Simulation summary

| Crystal | Space group | System | Theory | Calculated largest Eg near the Fermi energy [eV] | Maximum site-projected spin moment [μ_B] |
|---|---|---|---|---|---|
| KInSbH | R3m | neutral Sb vacancy, 52-atom cell | HSE | 0.853 | 0.077 |